Simulation summary

Within DFT-HSE06, the (0 1 0) facet of Cs<sub>2</sub>PdS<sub>2</sub> (space group Immm, no. 71) (d<sub>slab</sub> = 14.7 Å) is found to have an electron affinity of 2.49 eV.